Simulation summary

Task: estimate the DD-RSH-CAM result for a substitutional Mo impurity at the In site in ordered In0.5Al0.5P in P-4m2.
Answer: zero-phonon energy for electron capture at a centre of charge +1 1.27 eV, lattice reorganization energy λ (e⁻ capture, initial q = +1) 0.25 eV, average phonon energy for electron capture in charge state +1 36 meV, lower bound on the HR factor for electron capture at charge +1 7.1, classical barrier for electron capture by multiphonon emission at a center of charge +1 1.01 eV and vertical emission energy for radiative electron capture by the +1 state 1.01 eV

Task: estimate the r2SCAN meta-GGA result for an In dangling bond (backed by two As and two O) near the interface of Al2O3 on In-terminated InAs(001) (1.0 Å into the InAs from interface 1, the upper cation-terminated (001) face of InAs against Al2O3, total charge 0, reaction: In• + NH3 → In-NH2 + H) (remark: one path at one site in one model; an end point may not be fully relaxed; may include a change elsewhere in the stack; the released atom ends up bonded, not free; the reactants have a lower arrangement; only H's modes are counted; not checked against measurements).
Answer: change in forward barrier height due to zero-point energy, for hydrogen -0.223 eV, ZPE correction to the forward barrier (D) -0.158 eV, zero-point energy correction to the reverse barrier for hydrogen -0.047 eV, ZPE(transition state) − ZPE(final state) for deuterium -0.033 eV, ZPE correction to ΔE_rxn with ordinary hydrogen (protium) -0.176 eV and ZPE correction to ΔE_rxn with D in place of H -0.124 eV

Task: estimate the r2SCAN meta-GGA result for silicon dioxide (01-12) in P3121 (α-quartz structure, 16.0 Å slab, relaxed in the 1×1 cell, cut between atomic planes 0.23 Å apart, with O outermost on one side and Si on the other, on the side cut with O outermost, for the O atom 0.22 Å below the outermost atom) (remark: a lower magnetic state may have been missed; may depend on the slab's thickness; the slab may have begun to change phase, so it may depend on the thickness; the clean faces are a reconstruction, which may need heat to form; the indices depend on the axes' setting, which may be turned 180° about c from the usual one).
Answer: z − z_bulk (z along the outward surface normal) -0.08 Å, displacement parallel to the surface from the ideal bulk site 1.21 Å, Bader charge -1.61 e and nearest O–Si separation 1.658 Å

Task: estimate the r2SCAN + one-dimensional multiphonon theory with HSE06 coupling result for a substitutional Li impurity at the Zn site neighboring a substitutional Li impurity at the Zn site in IGZO in P2/m (ordered cations, spin moment of 1 μB in the -1 charge state and 0 μB in the -2 charge state) (remark: the pair isn't bound at some charges; the carrier changes its orbital on the way; from an extrapolated curve; other routes probably dominate; such values missed their lab check badly, and real capture can be far faster).
Answer: hole trapping cross-section at 300 K, direct multiphonon mechanism, trap charge -2 before capture 1.4e-17 cm²

Task: estimate the optB88-vdW//rev-vdW-DF2 result for the reaction Ru(Me-amd)2(CO)2* → Ru(Me-amd)(CO)2* + Me-amd* on Ru(10-15) precovered with 17.7 Si per nm² (1.69 nm² cell, Me-amd: N,N'-dimethylacetamidinate) (remark: the same calculation in rev-vdW-DF2 missed its lab check on clean surfaces' barriers; the surface itself rearranges; the layer is metastable; DFT didn't follow the whole path).
Answer: activation barrier relative to the adsorbed reactant 0.34 eV and transition-state energy referenced to the vapour-phase reactant -2.24 eV

Q: What does ωB97M-V//r2SCAN+rVV10 give for the reaction O-H* + O-InMe2* → (O)2InMe* + CH4 (later ligand exchange; following O-H* + InMe3 → O-InMe2* + CH4; the grafted In is bonded to one O and one OH of the surface) on hydroxylated bixbyite In2O3(111), with 3.4 bridging OH per nm² (1.78 nm² cell) (remark: not checked against measurements)?
A: The reaction energy to separated products at the most favourable site found is 0.47 eV.

Task: estimate the r2SCAN meta-GGA result for Ti diffusion by exchange with a vacancy in rhodium silicide in Pnma (Rh sublattice, paired with V_Rh, lattice parameters b < a < c) (remark: not checked against measurements; an upper bound; activation energies built on it missed their lab check).
Answer: activation energy for migration in the [010] direction 2.88 eV, in-plane (001) migration barrier, upper bound 3.08 eV, upper limit on the migration energy for diffusion in all three dimensions 3.33 eV and peak energy of the highest impurity–vacancy exchange step, measured from the most strongly bound impurity–vacancy pair 2.82 eV

Task: estimate the LAK on r2SCAN geometries result for a Zn atom (bonded to 4 O; 1.92 Å from the defect) at an O vacancy (charge +2; the missing O was bonded to 4 Zn; nearest metals Zn at 1.9 Å, Zn at 2.2 Å, Zn at 2.5 Å, Zn at 2.5 Å and Zn at 3.3 Å) in In-Zn-O in the amorphous phase (In:Zn at. ratio 1:5) (remark: such values missed their lab check; a learned potential made the glass).
Answer: zinc-67 quadrupolar coupling C_Q -17.6 MHz

Task: estimate the optB88-vdW//rev-vdW-DF2 result for C(ads) on tetragonal WSi2(112) with Si termination and 4.8 Cl(ads) per nm² already present (surface cell area 1.24 nm²) (remark: the same calculation in rev-vdW-DF2 missed its lab check on clean surfaces; the surface itself rearranges).
Answer: ΔΔE_ads vs. clean surface (positive = weaker binding) 0.12 eV

Q: What does rev-vdW-DF2//r2SCAN+rVV10 give for the reaction Al(NMe2)3* → Al vacancy + Al(NMe2)3(g) at a top Al atom (originally bonded to 6 F) on alpha-AlF3 (01-12), 6-fold coordinated site (1.92 nm² surface cell) (remark: not checked against measurements)?
A: The desorption energy (E_des) of the etch product is 4.45 eV.

Q: What does r2SCAN ΔSCF on r2SCAN+rVV10 geometries give for a Cl atom (bonded to Sn, and to Al of the surface) of intact adsorbed SnCl4 on bare (0001) surface of α-Al2O3 (adsorbate coverage of 0.73 per nm²) (remark: its lab check passed, but had no case like this; partly dissociated, with a bond stretched by over 18%; at best metastable, as a reacted form is lower)?
A: The binding energy E_b of the chlorine 2p3/2 level with respect to the vacuum level of the surface without adsorbates (calibrated to one measured line) is 204.29 eV.

Task: estimate the binary-encounter-Bethe (BEB) theory on G0W0 levels//ωB97X-D3(BJ) result for gaseous i-C3F7 (name: heptafluoroisopropyl radical) (remark: not checked against measurements).
Answer: electron ionization (EI) cross-section peak energy 118 eV

Task: estimate the r2SCAN meta-GGA result for a substitutional Os impurity at the In site in zinc-blende indium(III) phosphide in F-43m (most favourable atomic arrangement for each defect charge).
Answer: triply degenerate eigenvalue of the elastic dipole tensor (q = +1, E_F = E_v, > 0 for dilatation of the crystal) -6.3 eV

Q: What does HSE06 at r2SCAN's lattice give for the C self-interstitial neighboring a substitutional Ge atom in cubic diamond (carbon) (charge -2, Cs symmetry, local vibrational mode: the highest of 5 found about its light atoms, mainly a stretch of C-C) (remark: the defect has a further local mode, which wasn't calculated)?
A: The mode frequency (harmonic) is 1869 cm-1.

Task: estimate the DFT (PBEsol) result for a supported Mg_6 cluster on bare TiC(100) (prior to any reaction with the substrate) (remark: the same calculation in r2SCAN+rVV10 missed its lab check; a larger cell may hold a lower, longer shape).
Answer: energy difference between heaped or upright and flat-lying structures (former minus latter) 0.88 eV

Task: estimate the r2SCAN+rVV10 result for the reaction La-O + NH3 → La-NH2 + H-O of one molecule with one La-O bond in amorphous-phase La2Si2O7 (one representative bond of length 2.43 Å between the attacked La (bound to 8 O) and the departing O (bound to 1 Si and 2 La, at 108° and 157° to the bond)) (remark: barely checked against measurements; a learned potential made the glass; other bonds change too; probably about 0.2 eV too low, to judge by coupled cluster on molecules; the search is unsure in glasses with a metal; a higher saddle may lie on the way).
Answer: barrier to reaction from the molecule's energetically most favourable state beside the bond 0.43 eV

Task: estimate the TASK result for a silicon vacancy near the interface between SiO2 and Si0.75Ge0.25(110) strained to the Si lattice (8.7-Å depth into Si0.75Ge0.25 relative to interface 1, bonded to 4 Si atoms) (remark: one site in one model; shallow levels aren't counted; a nearby site is lower; a lower state of another sort isn't counted).
Answer: equilibrium charge state with E_F = E_VBM of Si0.75Ge0.25 0.00 e and stable charge state for the Fermi level at the Si0.75Ge0.25 conduction band minimum -2 e

Q: What does r2SCAN meta-GGA give for an In atom (bonded to 6 O; 3.83 Å from the defect) at an O vacancy holding one H (charge +1; as H on metal; the missing O was bonded to 2 In, 1 Ga and 1 Zn; nearest metals Ga at 1.9 Å, In at 2.3 Å, Zn at 2.5 Å, In at 2.7 Å and In at 3.9 Å) in amorphous multicomponent oxide with In, Ga and Zn cations in a mole ratio of 4:1:1 (remark: not checked against measurements; a learned potential made the glass; without the cell's charged background, about 0.2 eV higher per unit of positive charge; with the core hole its sign may differ)?
A: The In 1s binding energy shift in the initial-state approximation, relative to the In mean in the pristine film is -0.35 eV and the In 1s BE shift (initial state only, same atom, defective minus pristine) is 0.09 eV.

Task: estimate the r2SCAN meta-GGA result for an O atom (bonded to 2 Ga and 1 Zn at 1.81 to 1.88 Å) in Ga-Zn-O in the amorphous phase (Ga:Zn at. ratio 2:1) (undefected host, quenched structure no. 5) (remark: such values missed their lab check; a learned potential made the glass).
Answer: ¹⁷O NMR quadrupolar coupling parameter C_Q 4.07 MHz and electric-field-gradient (EFG) asymmetry η 0.70

Task: estimate the DFT-LDA result for polar orthorhombic (Pca21) Hf0.5Zr0.5O2 with Ge on 6.25% of the cation sites and Ce on 6.25% of the cation sites (stress-free, one quasi-random Hf14Zr14Ge2Ce2O64 cell, uniform polarization reversal through the tetragonal structure) (remark: not checked against measurements; probably an upper bound).
Answer: energy barrier for polarization reversal 13.5 meV per formula unit

Task: estimate the r2SCAN meta-GGA result for an O₂Si≡Si• centre near the SiO2/Si(110) interface (1.4 Å into the amorphous SiO2 from interface 1, total charge 0, reaction: among the atoms of Si• + H2S, a step that breaks S-H and forms Si-H) (remark: one path at one site in one model; a more direct path may be much lower; the products have a lower arrangement; not checked against measurements).
Answer: energy of the transition state relative to the final state 0.36 eV

Task: estimate the r2SCAN-D4//ωB97X-D3(BJ) result for the gas-phase dissociation NbF5(NMe3) → NbF4(NMe3) + F (remark: not checked against measurements).
Answer: bond dissociation energy at 0 K 5.63 eV

Q: What does HISS give for Au on Zr's site in monoclinic ZrO2 in P21/c (net spin 1 μB at charge -2 and 0 μB at charge -3, in a metastable form at charge -2) (remark: it has rearranged away from the named sites; the host also self-traps holes; such values missed their lab check)?
A: The vertical emission energy for radiative capture of a hole by the defect in charge state -3 is 1.80 eV and the E_abs for hole photoemission to the valence band from q = -2 (vertical) is 5.44 eV.

Q: What does r2SCAN meta-GGA give for a Ga atom (bonded to 4 O; 3.73 Å from the defect) (the lower in shift of 2 such) at an O vacancy with one H 4.8 Å away (charge -1; as H on metal; the missing O was bonded to 1 In and 2 Zn; the metals nearest to the vacant site are In at 1.4 Å, Zn at 2.0 Å, Zn at 2.5 Å, Zn at 3.1 Å and Zn at 3.3 Å) in amorphous multicomponent oxide with In, Ga and Zn cations in a mole ratio of 1:1:2 (remark: not checked against measurements; a learned potential made the glass; metals trap two of the electrons, and in HSE06 such forms are almost never as stable as charge +1; without the cell's charged background, about 0.2 eV higher per unit of positive charge; with the core hole its sign may differ)?
A: The Ga 1s binding energy shift in the initial-state approximation, relative to the Ga mean in the pristine film is -0.02 eV and the Ga 1s BE shift (initial state only, same atom, defective minus pristine) is 0.12 eV.

Task: estimate the DFT (PBEsol) result for the band of the skeletal bend at CH bonded to two C and three Mo (the highest in wavenumber of 5 such; one mode per cell) at the reacting site after the step Pt(MeCp)Me3 → Pt(MeCp)Me2* + Me* on bare Mo(110) (1.1 nm² cell) (remark: such values missed their lab check in r2SCAN+rVV10; other bonds also changed, which the equation doesn't show; the product may have lower forms).
Answer: harmonic normal-mode frequency 659 cm-1

Q: What does r2SCAN meta-GGA give for N-doped m-Hf0.5Zr0.5O2 (P21/c), 3.12% of anion sites substituted, with 1.56% compensating O vacancies (0% biaxial strain relative to the polar phase's (111) plane, lowest-energy orientation for this phase, one Hf16Zr16O61N2 SQS cell) (remark: not checked against measurements; the monoclinic phase is strongly distorted)?
A: The shortest pseudocubic lattice parameter is 5.093 Å, the pseudocubic lattice parameter b_pc, with a_pc ≤ b_pc ≤ c_pc is 5.191 Å and the maximum pseudocubic lattice parameter is 5.412 Å.

Task: estimate the r2SCAN on HSE06 geometries result for a substitutional N impurity at the O site neighboring a substitutional Li impurity at the Mg site in magnesia in Fm-3m (charge -1, spin 1/2, about C4v symmetry, nucleus: O with 6 Mg at 2.07 to 2.13 Å, 3.01 Å from the atom with the most spin, mean of 4 alike).
Answer: quadrupolar coupling constant χ of oxygen-17 0.36 MHz and Voronoi spin population of the atom -0.002 electrons

Q: What does r2SCAN meta-GGA give for a vacant As site close to the coherent, pseudomorphic In0.5Ga0.5P/GaAs(001) interface (7.7-Å depth into GaAs relative to interface 1, bonded to 4 Ga atoms) (remark: one site in one model; the same calculation in HSE06 missed its lab check)?
A: The E_t − E_v (+1/-1), GaAs is 0.45 eV.

Task: estimate the DFT (PBEsol) result for diffusion of Sc through the fcc Rh lattice (remark: the same calculation in r2SCAN missed its lab check).
Answer: E_m(Sc_Rh–V_Rh) 1.93 eV

Q: What does r2SCAN+rVV10//rev-vdW-DF2 give for the reaction Ir(EtCp)(chd)* → Ir(cyclo[C(CHCH3)CHCHCHCH])(chd)* + H* on Ir(211) precovered with 1.6 (EtCp) per nm² (1.82 nm² cell, chd: 1,3-cyclohexadiene) (remark: the same calculation in rev-vdW-DF2 missed its lab check on clean surfaces' barriers)?
A: The transition-state energy referenced to the vapour-phase reactant is -2.91 eV.

Q: What does PBEsol on HSE06 geometries give for a substitutional Mo impurity at the Al site in w-aluminum nitride (charge +2, spin 1/2, about Cs symmetry, nucleus: Mo with 4 N at 1.88 to 1.95 Å, part of the defect and with the most spin)?
A: The Voronoi spin population of the atom is 0.696 electrons.

Task: estimate the optB88-vdW//rev-vdW-DF2 result for SiH3CH3* → SiH2CH3* + H* on the Si-terminated CoSi2(111) surface with 6.3 CH2CHCH2/nm² preadsorbed (surface cell area 1.12 nm²) (remark: the same calculation in rev-vdW-DF2 missed its lab check on clean surfaces' barriers; the surface itself rearranges; the search may have missed a lower arrangement of the layer; no saddle was found on the path; it binds differently on the clean surface).
Answer: coverage-induced shift of the proposed path's energy maximum (vs. clean surface, gas-phase reference) 1.51 eV